DFT results

r2SCAN meta-GGA run on C2F3Sc4 (space group P-3m1), free-standing 2D crystal, 2 layers finished: work function = 3.7 eV
DFT-LDA run on FeNiPt2 (space group I-4m2), (100)-oriented surface, 5.6 Å film finished: work function = 5.3 eV
r2SCAN meta-GGA run on Al3Au3La, thin (100)-oriented layer, about 9 Å thick (on the ordered crystal's own axes), with In for the outermost Al finished: work function = 4.1 eV
DFT (PBEsol) run on CaLa2P (space group R-3m), (11-20)-oriented surface, 6.0 Å film finished: work function = 2.7 eV
HSE06 hybrid DFT run on CrW (space group Pm-3m), (110)-oriented surface, 4.2 Å film finished: work function = 4.8 eV
HISS run on C5Hf2Zr3 (space group C2/m), (100)-oriented surface, 4.7 Å film finished: work function = 3.7 eV
r2SCAN meta-GGA run on SSc2 (space group P4/nmm), (101)-oriented surface, 10.1 Å film finished: work function = 3.4 eV
DFT (PBEsol) run on Nb2Sn (space group I4/mmm), (001)-oriented surface, 9.1 Å film finished: work function = 3.7 eV